Computed values

Compound; Space group; Method; Mean atomic volume [Å3/atom]
tetragonal GaRu2Sc3; #123; MACE-MPA-0 (machine-learned potential); 17.3